With DFT (PBE), we obtain for GaAl3O6 (R-3, no. 148) (R-3-ordered, unlike-pair fraction 50%) (remark: doubtful: it includes the strain energy of another functional's geometry) an energy relative to the R3 order of 2.938 meV/atom.